DFT results

According to r2SCAN+rVV10, CuMnOSe [P21/m] (remark: the magnetic order is undecided) has a maximum local magnetic moment of 3.85 Bohr magnetons, a magnetization of 0.39 T, an unsigned degree of spin polarisation at EF of 40 % and a FM stabilisation energy against the most favourable competing order of -9 meV per magnetic atom.